Computed values

With PBEsol ΔSCF on HSE06 geometries, we obtain for an O atom (bonded to 2 Si at 1.63 Å with an angle of 144°; 3.1 Å from the defect's centre; 1.0 Å into the Si from the interface) at a Si dangling bond (backed by three Si, a model of the Pb1 centre) with B in place of the Si (charge -1; spin moment 1 μB; 1.0 Å into the Si from the interface) in a stack of SiO2 on Si(001) (remark: atoms' shifts narrowly missed their lab check; one small model of the interface; the mean of any spin-split line) an O 1s binding energy shift with respect to the same atom without the defect of -0.71 eV.
With RPBE ΔSCF on r2SCAN+rVV10 geometries, we obtain for an O atom (bonded to H and C, and to Mo of the surface) of intact adsorbed 2,2,6,6-tetramethyl-3,5-heptanedione (enol) on adsorbate-free Mo(110) (coverage 0.65 × 10¹⁴ cm⁻²) (remark: not checked against measurements) a core-level O 1s binding-energy shift (relative to O bonded to H and C in gaseous Hthd, after adding the adsorbate-free surface's work function) of -0.20 eV.
Calculations on an O atom (bonded to 2 Si at 1.62 Å with an angle of 126°; 3.4 Å from the defect's centre; 4.2 Å into the amorphous SiO2 from the electrode's outer plane) at interstitial F (1.7 Å into the amorphous SiO2 from the electrode's outer plane) in a stack of Mo(110)/a-SiO2/Mo(110) MIM structure with 1.8 added oxygen atoms per nm² with PBEsol ΔSCF on r2SCAN geometries (remark: atoms' shifts narrowly missed their lab check; one small model of the interface; the stack has a lower, rebuilt form; the shift's zero is unsure by a few tenths of an eV) yield an O 1s binding energy shift with respect to the average in defect-free amorphous SiO2 at 3–5.5 Å from the metal of 0.06 eV, an initial-state part of the O 1s XPS chemical shift, measured from the mean line position 3–5.5 Å away from the metal in amorphous SiO2 with the defect absent of -0.34 eV and a final-state contribution to the O 1s core-level shift relative to the average line 3 to 5.5 Å from the metal in defect-free amorphous SiO2 of 0.40 eV.
With LAK ΔSCF on r2SCAN geometries, we obtain for an O atom (bonded to 4 Hf at 2.02 to 2.56 Å; 3.6 Å from the defect's centre; 3.3 Å into the amorphous HfO2 from the electrode's outer plane) at an O vacancy (3.8 Å into the amorphous HfO2 from the electrode's outer plane) in a stack of amorphous HfO2 between Ti3AlC(001) electrodes (remark: atoms' shifts narrowly missed their lab check; one small model of the interface; the stack's own moments are left out) an O 1s binding energy shift with respect to the same atom without the defect of -0.10 eV.
Calculations on an O atom (neighbours Zn at 1.90 Å (which has 3 O), Zn at 2.01 Å (4 O), Zn at 2.02 Å (4 O), Zn at 2.04 Å (4 O); 2.41 Å from the defect) at an O vacancy (charge +2; the missing O was bonded to 4 Zn; nearest metals Zn at 1.9 Å, Zn at 2.1 Å, Zn at 2.4 Å, Zn at 2.9 Å and Zn at 2.9 Å) in a-InZnO (In:Zn = 1:3) with r2SCAN ΔSCF (remark: not checked against measurements; a learned potential made the glass; without the cell's charged background, about 0.2 eV higher per unit of positive charge) yield an O 1s binding energy relative to the average for oxygen in the defect-free film of 0.34 eV.
With HSE06 ΔSCF, we obtain for an O atom (bonded to 3 Hf at 2.06 to 2.22 Å; 2.2 Å from the defect's centre; 2.2 Å into the amorphous HfO2 from the interface) at an O vacancy with added H (charge +1; 1.2 Å into the amorphous HfO2 from the interface) in a stack of HfO2 on SiO2 (both amorphous) (remark: atoms' shifts narrowly missed their lab check; one small model of the interface) an O 1s binding energy shift with respect to the same atom without the defect of 0.38 eV.
Calculations on an O atom (neighbours Ga at 1.79 Å (which has 4 O), Ga at 1.84 Å (4 O), Ga at 1.95 Å (6 O); 3.03 Å from the defect) at an O vacancy holding one H (charge +1; as H on metal; the missing O was bonded to 4 Ga; nearest metals Ga at 1.9 Å, Ga at 2.1 Å, Ga at 2.5 Å, Ga at 2.7 Å and Ga at 3.0 Å) in a-InGaO (In:Ga = 1:5) with r2SCAN ΔSCF (remark: not checked against measurements; a learned potential made the glass; the structure isn't a minimum in HSE06; includes a lasting rearrangement of the glass; without the cell's charged background, about 0.2 eV higher per unit of positive charge) yield an O 1s binding energy relative to the average for oxygen in the defect-free film of -0.03 eV.
With HSE06 ΔSCF on r2SCAN geometries, we obtain for the N_{O}–Si_{La} center in A-type La2O3 (charge +2, on the O site with 4 La at 2.37 to 2.45 Å, atom: O with 1 N at 1.54 Å and 5 La at 2.62 to 2.94 Å, 1.5 Å from the defect) (remark: such values missed their lab check) an O 1s core-level shift relative to the same site in the perfect crystal of 2.38 eV and an O 1s BE shift referenced to the mean over O sites in the pristine host of 2.12 eV.
With HSE06 ΔSCF, we obtain for an O atom (bonded to 2 Ge at 1.74 to 1.77 Å with an angle of 129°; 4.2 Å from the defect's centre; at the interface) at a Ge dangling bond (backed by three Ge) (charge -1; 1.1 Å into the Ge from the interface) in a stack of GeO2 on (001) germanium (remark: atoms' shifts narrowly missed their lab check; one small model of the interface) a ΔEB(O 1s) referenced to the average line position inside the a-GeO2 layer without the defect of -1.01 eV.
With PBEsol ΔSCF on r2SCAN geometries, we obtain for the Ca_{Ga}–Sn_{Ga} center in beta-Ga2O3 (charge 0, on the Ga site with 6 O at 1.94 to 2.07 Å, atom: O with 2 Ga at 1.87 to 2.07 Å, 1 Sn at 2.07 Å and 1 Ca at 2.30 Å, 2.1 Å from the defect) (remark: such values missed their lab check) an O 1s core-level shift relative to the same site in the perfect crystal of -0.03 eV and an O 1s BE shift referenced to the mean over O sites in the pristine host of 0.08 eV.
With HSE06 ΔSCF on r2SCAN geometries, we obtain for an O atom (neighbours Ga at 1.82 Å (which has 4 O), Zn at 1.95 Å (5 O), Zn at 2.06 Å (4 O), In at 2.14 Å (6 O)) in amorphous indium gallium zinc oxide with an atomic ratio of In:Ga:Zn = 2:1:3 (defect-free, melt-quenched sample 5) (remark: not checked against measurements; a learned potential made the glass) an O 1s binding energy relative to the average for oxygen in the defect-free film of 0.28 eV.
Calculations on an O atom (neighbours Ga at 1.83 Å (which has 4 O), Ga at 1.86 Å (4 O), Ga at 1.99 Å (5 O); 2.38 Å from the defect) at an O vacancy holding one H (charge +1; as H on metal; the missing O was bonded to 3 Ga; nearest metals Ga at 1.7 Å, Ga at 2.3 Å, Ga at 2.5 Å, Ga at 2.9 Å and Ga at 3.3 Å) in amorphous Ga-Zn oxide (Ga:Zn = 5:1) with r2SCAN ΔSCF (remark: not checked against measurements; a learned potential made the glass; without the cell's charged background, about 0.2 eV higher per unit of positive charge) yield an O 1s binding energy relative to the average for oxygen in the defect-free film of 0.29 eV.
With r2SCAN ΔSCF on r2SCAN+rVV10 geometries, we obtain for an O atom (in MoO2; bonded to Mo, and to Hf of the surface) of the adsorbed product of the step O-H* + O-MoO2Cl* → (O)2MoO2* + HCl (earlier: MoO2Cl2 binds at O-H and loses Cl as HCl) on (-111)-oriented monoclinic HfO2 after surface hydroxylation (2.3 × 10¹⁴ terminal and 2.3 × 10¹⁴ bridging OH groups/cm²) (coverage 0.76 × 10¹⁴ cm⁻²) (remark: not checked against measurements; the product may have lower forms) an O 1s binding energy shift relative to O bonded to Mo in gas-phase MoO2Cl2 of -3.12 eV, an initial-state component of the O 1s binding energy shift with respect to O bound to Mo in gaseous MoO2Cl2 of -1.88 eV and a final-state effect on the O 1s core-electron binding energy shift from O bonded to Mo in gaseous MoO2Cl2 of -1.24 eV.
Calculations on an O atom (of a hydroxyl; neighbours Zn at 2.14 Å (which has 5 O), In at 2.18 Å (5 O), In at 2.36 Å (6 O), In at 2.50 Å (6 O); H at 0.978 Å; 0.98 Å from the defect) at interstitial H (charge +1; as a hydroxyl; nearest metals In at 2.3 Å, In at 2.5 Å, In at 2.6 Å, Zn at 2.7 Å and In at 2.8 Å) in amorphous indium gallium zinc oxide with an atomic ratio of In:Ga:Zn = 3:2:1 with LAK ΔSCF on r2SCAN geometries (remark: a learned potential made the glass; without the cell's charged background, about 0.2 eV higher per unit of positive charge) yield an O 1s binding energy relative to the average for oxygen in the defect-free film of 1.33 eV.
With LAK ΔSCF on r2SCAN geometries, we obtain for an O atom (bonded to 2 Zr at 2.11 to 2.18 Å and 1 W at 2.11 Å; 1.8 Å from the defect's centre; 2.0 Å into the orthorhombic Hf0.5Zr0.5O2 from the electrode's outer plane that the polarization points towards) at an O vacancy (2.1 Å into the orthorhombic Hf0.5Zr0.5O2 from the electrode's outer plane that the polarization points towards) in a stack of W(001)/orthorhombic Hf0.5Zr0.5O2/W(001) stack with 6.0 extra O atoms per nm² (remark: atoms' shifts narrowly missed their lab check; one small model of the interface; the stack has a lower, rebuilt form) an O 1s binding energy shift with respect to the same atom without the defect of 0.46 eV.
With HSE06 ΔSCF on r2SCAN geometries, we obtain for an O atom (neighbours Zn at 1.88 Å (which has 4 O), Zn at 2.00 Å (4 O), In at 2.03 Å (5 O); 2.5 Å from the defect) at interstitial H (charge -1; as H on metal; nearest metals Zn at 1.7 Å, Zn at 1.7 Å, Zn at 2.1 Å, Zn at 2.6 Å and In at 3.1 Å) in amorphous In-Zn oxide (In:Zn = 1:5) (remark: not checked against measurements; a learned potential made the glass; usually not the lowest form at this charge; without the cell's charged background, about 0.2 eV higher per unit of positive charge) an O 1s binding energy relative to the average for oxygen in the defect-free film of -0.99 eV.
With PBEsol ΔSCF on r2SCAN geometries, we obtain for vanadium on the yttrium site in cubic Y2O3 (space group No. 206) (charge +2, on the Y site with 6 O at 2.25 to 2.33 Å, atom: O with 1 V at 1.77 Å and 3 Y at 2.49 to 2.55 Å, 1.8 Å from the defect) (remark: such values missed their lab check) an O 1s core-level shift (CLS) referenced to the ideal bulk crystal of 1.54 eV.
Calculations on an O atom (neighbours Ga at 1.85 Å (which has 4 O), Zn at 1.94 Å (4 O), Zn at 1.94 Å (4 O), Zn at 2.32 Å (3 O); 2.58 Å from the defect) at an O vacancy holding one H (charge -1; as H on metal; the missing O was bonded to 1 Ga and 2 Zn; nearest metals Zn at 1.5 Å, Ga at 1.6 Å, Zn at 1.9 Å, Ga at 3.2 Å and Zn at 3.2 Å) in a-GaZnO (Ga:Zn = 1:2) with r2SCAN ΔSCF (remark: not checked against measurements; a learned potential made the glass; metals trap two of the electrons, and in HSE06 such forms are almost never as stable as charge +1; without the cell's charged background, about 0.2 eV higher per unit of positive charge) yield an O 1s binding energy relative to the average for oxygen in the defect-free film of -0.08 eV.
Calculations on an O atom (bonded to 3 Si at 1.82 to 1.84 Å; 0.3 Å from the defect's centre; 2.5 Å into the 4H-SiC from the interface) at a C vacancy (charge +1; spin moment 1 μB; 2.2 Å into the 4H-SiC from the interface) in a stack of SiO2 layer on the 4H-SiC(11-20) surface with PBEsol ΔSCF on HSE06 geometries (remark: atoms' shifts narrowly missed their lab check; one small model of the interface; the mean of any spin-split line; atoms move off their sites) yield an O 1s binding energy shift with respect to the same atom without the defect of 1.74 eV.
Calculations on an O atom (in C4CrO4; bonded to C, and to Rh of the surface; one of 2 alike) of reacted Cr(CO)6 (split into C4CrO4 (on Rh) and 2 × CO (on Rh)) on adsorbate-free Rh(111) (coverage 1.01 × 10¹⁴ cm⁻²) with PBEsol ΔSCF on r2SCAN+rVV10 geometries (remark: not checked against measurements; other products may be lower) yield a BE(O 1s) + Φ(adsorbate-free surface) − BE(O 1s, O bonded to C in Cr(CO)6 gas) of -3.49 eV.
Calculations on an O atom (bonded to C, and to Zn of the surface; O-C 1.17 Å, O-surface Zn 2.27 Å) of intact adsorbed Mo(CO)6 on hydroxylated (0001) surface of wurtzite ZnO with 5.6 bridging OH groups per nm² (coverage 0.92 × 10¹⁴ cm⁻²) with PBEsol ΔSCF on r2SCAN+rVV10 geometries (remark: not checked against measurements; the slab has an unscreened polarization field; a bond of the surface opens) yield a shift in O 1s binding energy from O bonded to C in gaseous hexacarbonylmolybdenum of -3.65 eV.
Calculations on an O atom (bonded to 4 Hf at 2.08 to 2.50 Å; 2.6 Å from the defect's centre; 3.7 Å into the amorphous HfO2 from the electrode's outer plane) at interstitial O (1.4 Å outside the electrode's outer plane) in a stack of W(110)/a-HfO2/W(110) MIM structure with 6.2 added oxygen atoms per nm² with LAK ΔSCF on r2SCAN geometries (remark: atoms' shifts narrowly missed their lab check; one small model of the interface; the stack has a lower, rebuilt form) yield an O 1s binding energy shift with respect to the same atom without the defect of 0.03 eV.
Calculations on an O atom (neighbours In at 2.10 Å (which has 5 O), In at 2.13 Å (6 O), In at 2.14 Å (5 O); 2.3 Å from the defect) at interstitial H (charge -1; as H on metal; nearest metals Ga at 1.6 Å, In at 2.3 Å, In at 3.0 Å, Ga at 3.4 Å and In at 3.5 Å) in amorphous In-Ga oxide (In:Ga = 3:1) with LAK ΔSCF on r2SCAN geometries (remark: not checked against measurements; a learned potential made the glass; usually not the lowest form at this charge; includes a lasting rearrangement of the glass; without the cell's charged background, about 0.2 eV higher per unit of positive charge) yield an O 1s binding energy relative to the average for oxygen in the defect-free film of -1.02 eV.
Calculations on an O atom (bonded to 1 Si at 1.64 Å and 2 Hf at 2.15 to 2.27 Å; 2.6 Å from the defect's centre; 0.2 Å into the amorphous SiO2 from the interface) at interstitial H (charge -1; 0.5 Å into the amorphous SiO2 from the interface) in a stack of Hf0.5Zr0.5O2 on SiO2 (both amorphous) with r2SCAN ΔSCF on HSE06 geometries (remark: atoms' shifts narrowly missed their lab check; one small model of the interface; includes a wider rearrangement of the stack) yield an O 1s binding energy shift with respect to the same atom without the defect of 0.61 eV.
Calculations on an O atom (in OS; bonded to S, and to Ti of the surface) of reacted SOCl2 (split into OS (on Ti) and 2 × Cl (on Ti)) on pristine TiN(100) (coverage 0.86 × 10¹⁴ cm⁻²) with RPBE ΔSCF on r2SCAN+rVV10 geometries (remark: not checked against measurements; other products may be lower) yield a BE(O 1s) + Φ(adsorbate-free surface) − BE(O 1s, O bonded to S in SOCl2 gas) of -5.89 eV.
With PBEsol ΔSCF on r2SCAN+rVV10 geometries, we obtain for an O atom (in C4H12NO3Si; bonded to H and O; donating an H bond to O) of the adsorbed product of the step O-SiH2(NEt2)* + O3 → O-SiH2(NEtCHMe-OOOH)* (earlier: SiH2(NEt2)2 binds at O-H and loses NEt2 as HNEt2) on α-cristobalite SiO2(101) surface with 4.9 single silanol groups per nm² (coverage 0.61 × 10¹⁴ cm⁻²) (remark: not checked against measurements; the product may have lower forms; less sure, as electrons probably drifted into a level that the hole pulls down) an O 1s binding energy shift relative to O bonded to O in gas-phase O3 of -2.45 eV.